DFT results

Q: What does r²SCAN+rVV10 give for Ga₄Ge₃O₁₂ (P-1)?
A: The heat of formation is -1.91 eV/atom.

Q: What does HSE06 give for LiScSe₂ (Fd-3m)?
A: The B (HSE06) is 51 GPa, the shear modulus calculated with the HSE06 hybrid functional is 34 GPa and the Young's modulus calculated with HSE06 is 84 GPa.